First-principles data

formula & space group & method & p-type pinning level above the valence band edge [eV] & n-type doping limit below the CBM [eV] \\
\hline
bismuth indium sulfide (Bi$_2$In$_4$S$_9$) & P$\bar{3}$c1, trigonal & r²SCAN with HSE06 band edges & 0.46 & 0.31 \\